At the r²SCAN level, an extra K atom in amorphous Al2O3 (charge +1, mean over cells' lowest sites) (remark: this method missed its lab check; a learned potential made the glass) shows a distance from K to its nearest atom of 2.54 Å.